r2SCAN gives P21/c HfO₂ co-doped with 6.25% Al and 6.25% Gd on the cation sublattice, charge-compensated by vacancies on 3.12% of O sites (fully relaxed, single Hf₂₈Al₂Gd₂O₆₂ SQS) (remark: not checked against measurements) an average high-frequency dielectric constant ε_∞ of 4.39.
r2SCAN predicts that Hf₀.₅Zr₀.₅O₂:Tm (6.25 cat%) in the monoclinic P21/c phase with compensating V_O on 1.56% of sites (fully relaxed, single Hf₁₅Zr₁₅Tm₂O₆₃ SQS) (remark: not checked against measurements) has an average high-frequency dielectric constant ε_∞ of 4.62.
LDA predicts that Hf₀.₇₅Zr₀.₂₅O₂:Ca (6.25 cat%) in the monoclinic P21/c phase with compensating V_O on 3.12% of sites (fully relaxed, single Hf₂₃Zr₇Ca₂O₆₂ SQS) (remark: not checked against measurements) has an average high-frequency dielectric constant ε_∞ of 4.92.
HSE06 gives Ga,F-codoped monoclinic Hf₀.₅Zr₀.₅O₂ (P21/c) with Ga on 3.12% of cation sites and F on 1.56% of anion sites (fully relaxed, single Zr₁₆Hf₁₅GaO₆₃F SQS) (remark: not checked against measurements) an average high-frequency dielectric constant ε_∞ of 4.35.